Calculated properties

- bare anatase TiO2(101), surface Ti atom (bonded to 5 O and H, and to C of the adsorbate; 0.7 Å below the adsorbate-free surface's top heavy atom) beside intact adsorbed AlEt3, coverage 0.86 per nm²: r²SCAN ΔSCF on r²SCAN+rVV10 geometries (remark: its lab check passed, but had no case like this; at best metastable, as a reacted form is lower; less sure for a transition metal in a compound) initial-state part of the Ti 2p3/2 shift (relative to the substrate's own line) -0.03 eV